{"compound": "ScIn₂F₇", "space_group": "Cm", "method": "r2SCAN", "average volume per atom [Å³/atom]": 15}
{"compound": "Bi₈Cu₇S₁₅", "space_group": "Pm", "method": "r2SCAN", "average volume per atom [Å³/atom]": 23}
{"compound": "BiAlO3", "space_group": "Cmc21", "method": "r2SCAN", "average volume per atom [Å³/atom]": 12}
{"compound": "Al23SnB8N32", "space_group": "P1", "method": "HSE06", "computed bandgap [eV]": 1.8}
{"compound": "NaLa₄In₂N₃", "space_group": "R-3m", "method": "r2SCAN", "energy relative to competing phases [meV per atom]": 109, "DOS at E_F [per eV per atom]": 0.45}
{"compound": "Bi₄Si₃S₁₂", "space_group": "I-43d", "method": "r²SCAN+rVV10", "bulk modulus [GPa]": 29}
{"compound": "Ba12Mn23BeP24", "space_group": "I222", "method": "HSEsol", "average volume per atom [Å³/atom]": 21}
{"compound": "Cs8PdI6", "space_group": "Fm-3m", "method": "r²SCAN+rVV10", "average volume per atom [Å³/atom]": 60}
{"compound": "Cu₂NiAl", "space_group": "I4/mmm", "method": "PBEsol", "formation energy from the elements [eV atom⁻¹]": -0.3}
{"compound": "Cs₂InBi₃", "space_group": "R3m", "method": "r²SCAN+rVV10", "net magnetization [μB/atom]": 0.0}
{"compound": "Cu₂ReCl₆", "space_group": "C2/c", "method": "r2SCAN", "G [GPa]": 9, "elastic modulus [GPa]": 22}
{"compound": "Y2AgAlO5", "space_group": "P-6m2", "method": "r2SCAN", "G [GPa]": 38, "elastic modulus [GPa]": 104}
{"compound": "IrPO₄", "space_group": "Cmcm", "method": "r2SCAN", "bulk modulus [GPa]": 149}
{"compound": "Ti₃O₂N₂", "space_group": "Cmmm", "method": "r2SCAN", "bulk modulus [GPa]": 212}
{"compound": "In4Sb3As", "space_group": "P-43m", "system": "interstitial H", "method": "r²SCAN+rVV10, against HSE06's band edges", "defect formation energy of interstitial hydrogen in the +1 charge state for E_F at the top of the valence band [eV]": 1.29}
{"compound": "(100)-oriented Zr₃Ti₄Al₁₃ surface", "space_group": "P4/mmm", "method": "r2SCAN", "E_surf [J m-2]": 1.7}
{"compound": "Pb2Mo3O8", "space_group": "R3m", "method": "r2SCAN", "bulk modulus [GPa]": 47}
{"compound": "GaWTe₃", "space_group": "P3", "method": "r²SCAN+D4", "average volume per atom [Å³/atom]": 29}
{"compound": "Ti₂TaN₃", "space_group": "P-3m1", "method": "r2SCAN", "net magnetization [μB/atom]": 0.0}
{"compound": "TmZrGe₄", "space_group": "Amm2", "method": "r2SCAN", "remark": "4f moments left out", "net magnetization [μB/atom]": 0.0}
{"compound": "half-Heusler ZrIrAs", "space_group": "F-43m", "system": "(331) surface", "method": "r2SCAN", "remark": "may be polar", "E_surf [J m-2]": 1.9}
{"compound": "(010)-oriented Hg₂CdSeS₂ surface", "space_group": "Imm2", "method": "r2SCAN", "E_vac − E_VBM [eV]": 5.9}
{"compound": "(100)-oriented Lu₂Ti₃O₇S₂ surface", "space_group": "Cmc2₁", "method": "r2SCAN", "E_surf [J m-2]": 0.3}
{"compound": "Zr2TiO6", "space_group": "P42/mnm", "method": "HSE06", "average volume per atom [Å³/atom]": 12}
{"compound": "D022 TaAl₃", "space_group": "I4/mmm", "method": "r2SCAN", "rms Fermi velocity [10⁵ m/s]": 3.47, "ω_p (E ∥ a) [eV]": 1.88, "plasma energy along the b direction [eV]": 1.88, "c-axis plasma energy ħω_p [eV]": 1.95}
{"compound": "Li₆YN₃", "space_group": "C2/m", "method": "HSE06", "computed smallest direct band-gap energy E_g,dir [eV]": 2.88, "computed E_g^SOC [eV]": 2.88, "crystal density [g/cm³]": 2.76, "energy relative to competing phases [meV per atom]": 41}
{"compound": "PbSnP₄N₈", "space_group": "Pc", "method": "r²SCAN+rVV10", "G [GPa]": 69, "elastic modulus [GPa]": 171}
{"compound": "La₆Zn₂O₆Te₂Se₃", "space_group": "Imm2", "method": "r2SCAN", "crystal density [g/cm³]": 6.23, "energy relative to competing phases [meV per atom]": 14, "cohesive energy E_c [eV atom⁻¹]": 5.73}
{"compound": "(201)-oriented CaLaN₃ surface", "space_group": "Cmcm", "method": "r2SCAN", "E_surf [J m-2]": 0.7}
{"compound": "VW4Ge2Si", "space_group": "I4/mcm", "system": "(411) surface", "method": "r2SCAN", "work function Φ [eV]": 4.4}
{"compound": "BaSr₂Sc₆Zr₆Sb₆S₃", "space_group": "Pmmn", "method": "r2SCAN", "formation energy from the elements [eV atom⁻¹]": -1.2}
{"compound": "CdGa₂Se₄", "space_group": "R3", "system": "start: r²SCAN", "lab value": "CdGa2Se4 (I-4): smallest direct gap 2.5 eV (photoconductivity)", "method": "G₀W₀@r²SCAN", "smallest vertical quasi-particle gap at the G₀W₀ level with an r²SCAN reference [eV]": 2.81, "difference between the direct and fundamental band gaps (G0W0 from r2SCAN) [eV]": 0.00}